DFT results

[DFT (r2SCAN)] ScInBiO2 (scandium indium bismuth oxide) (I4mm, tetragonal) (remark: doubtful: the cell and its end members may not have kept one structure): energy relative to the composition-weighted average of Sc2BiO2 and In2BiO2 in their I4/mmm forms = 4.471 meV atom⁻¹
[r²SCAN+rVV10] ScIn3Bi2O4 (scandium indium bismuth oxide) (Amm2, orthorhombic) (remark: doubtful: the cell and its end members may not have kept one structure): energy relative to the composition-weighted average of Sc2BiO2 and In2BiO2 in their I4/mmm forms = 7.063 meV atom⁻¹